Simulation summary

perovskite HoCrO3, at a temperature of 300 K
functional: r²SCAN+U
lattice contribution to the thermal conductivity parallel to a: 9.9 W m⁻¹ K⁻¹
κL,b: 8.8 W m⁻¹ K⁻¹
lattice thermal conductivity along [001]: 9.1 W m⁻¹ K⁻¹

HfZr3O8 (hafnium zirconium oxide) [P1], at a temperature of 300 K
functional: r²SCAN
phonon thermal conductivity (κph): 8.1 W m⁻¹ K⁻¹
lattice thermal conductivity κl in the absence of isotopic disorder: 8.2 W m⁻¹ K⁻¹
κ_lat (grain size 100 nm): 5.3 W m⁻¹ K⁻¹
thermal diffusivity of the lattice: 2.9 mm²/s
constant-volume volumetric heat capacity ρc_v: 2.77 MJ/(m³ K)
anharmonic phonon line width in % of frequency (heat-capacity-weighted average): 1.8

CoF2 [P42/mnm], at 300 K
functional: r²SCAN+U
phonon thermal conductivity (κph): 10 W m⁻¹ K⁻¹
lattice thermal conductivity κl in the absence of isotopic disorder: 10 W m⁻¹ K⁻¹
κ_lat (grain size 100 nm): 8.2 W m⁻¹ K⁻¹
thermal diffusivity of the lattice: 3.4 mm²/s
constant-volume volumetric heat capacity ρc_v: 3.03 MJ/(m³ K)
anharmonic phonon line width in % of frequency (heat-capacity-weighted average): 2.4

BeTe (beryllium telluride) [R-3m], at a temperature of 600 K
functional: r²SCAN+rVV10
phonon thermal conductivity (κph): 8.8 W m⁻¹ K⁻¹
lattice thermal conductivity κl in the absence of isotopic disorder: 9.0 W m⁻¹ K⁻¹
κ_lat (grain size 100 nm): 5.8 W m⁻¹ K⁻¹
thermal diffusivity of the lattice: 5.2 mm²/s
constant-volume volumetric heat capacity ρc_v: 1.68 MJ/(m³ K)
anharmonic phonon line width in % of frequency (heat-capacity-weighted average): 3.1

ZnCo4O8 (zinc cobalt oxide) [C2/m], at a temperature of 300 K
functional: r²SCAN+U
phonon thermal conductivity (κph): 10 W m⁻¹ K⁻¹
lattice thermal conductivity κl in the absence of isotopic disorder: 10 W m⁻¹ K⁻¹
κ_lat (grain size 100 nm): 8.2 W m⁻¹ K⁻¹
thermal diffusivity of the lattice: 3.5 mm²/s
constant-volume volumetric heat capacity ρc_v: 2.85 MJ/(m³ K)
anharmonic phonon line width in % of frequency (heat-capacity-weighted average): 1.6

NiPtO3 (nickel platinum oxide) [R-3], at a temperature of 600 K
functional: r²SCAN+U
lattice contribution to the thermal conductivity parallel to a: 13 W m⁻¹ K⁻¹
κL,b: 13 W m⁻¹ K⁻¹
lattice thermal conductivity along [001]: 8.5 W m⁻¹ K⁻¹

NiFeGaO4 (nickel iron gallium oxide) [Imma], at a temperature of 300 K
functional: r²SCAN+U
lattice contribution to the thermal conductivity parallel to a: 28 W m⁻¹ K⁻¹
κL,b: 28 W m⁻¹ K⁻¹
lattice thermal conductivity along [001]: 28 W m⁻¹ K⁻¹

ZnSeO3 [P21/c], at a temperature of 300 K
functional: r²SCAN
phonon thermal conductivity (κph): 3.0 W m⁻¹ K⁻¹
lattice thermal conductivity κl in the absence of isotopic disorder: 3.0 W m⁻¹ K⁻¹
κ_lat (grain size 100 nm): 2.2 W m⁻¹ K⁻¹
thermal diffusivity of the lattice: 1.3 mm²/s
constant-volume volumetric heat capacity ρc_v: 2.24 MJ/(m³ K)
anharmonic phonon line width in % of frequency (heat-capacity-weighted average): 3.2

Tl3AsO4 [P63], at a temperature of 300 K
functional: r²SCAN
lattice contribution to the thermal conductivity parallel to a: 0.48 W m⁻¹ K⁻¹
κL,b: 0.48 W m⁻¹ K⁻¹
lattice thermal conductivity along [001]: 1.0 W m⁻¹ K⁻¹

Ba6IrP2Br3 [C2/m], at a temperature of 600 K
functional: r²SCAN+rVV10
phonon thermal conductivity (κph): 0.72 W m⁻¹ K⁻¹
lattice thermal conductivity κl in the absence of isotopic disorder: 0.72 W m⁻¹ K⁻¹
κ_lat (grain size 100 nm): 0.64 W m⁻¹ K⁻¹
thermal diffusivity of the lattice: 0.62 mm²/s
constant-volume volumetric heat capacity ρc_v: 1.15 MJ/(m³ K)
anharmonic phonon line width in % of frequency (heat-capacity-weighted average): 4.8

Cu2Mg(PO4)2 [P1], at a temperature of 600 K
functional: r²SCAN
phonon thermal conductivity (κph): 3.0 W m⁻¹ K⁻¹
lattice thermal conductivity κl in the absence of isotopic disorder: 3.0 W m⁻¹ K⁻¹
κ_lat (grain size 100 nm): 2.4 W m⁻¹ K⁻¹
thermal diffusivity of the lattice: 0.91 mm²/s
constant-volume volumetric heat capacity ρc_v: 3.30 MJ/(m³ K)
anharmonic phonon line width in % of frequency (heat-capacity-weighted average): 3.9

Na4NiTeO6 [P-1], at a temperature of 300 K
functional: r²SCAN+U
phonon thermal conductivity (κph): 2.7 W m⁻¹ K⁻¹
lattice thermal conductivity κl in the absence of isotopic disorder: 2.7 W m⁻¹ K⁻¹
κ_lat (grain size 100 nm): 2.2 W m⁻¹ K⁻¹
thermal diffusivity of the lattice: 0.92 mm²/s
constant-volume volumetric heat capacity ρc_v: 2.88 MJ/(m³ K)
anharmonic phonon line width in % of frequency (heat-capacity-weighted average): 2.7